DFT results

Task: estimate the r²SCAN result for RuZr6N4 [Cmcm].
Answer: mean Zr Bader volume 13.2 Å³, mean Ru Bader volume 26.2 Å³ and mean N Bader volume 12.9 Å³